| crystal | system | method | remark | ΔBE(Al 2p3/2) vs. the substrate peak [eV] |
|---|---|---|---|---|
| bare α-Al2O3 (0001) substrate | surface Al atom (bonded to 3 O, and to C of the adsorbate; 0.3 Å above the adsorbate-free surface's top heavy atom) beside intact adsorbed BMe3, coverage 0.73 per nm² | PBEsol ΔSCF on r2SCAN+rVV10 geometries | its lab check passed, but had no case like this | 0.42 |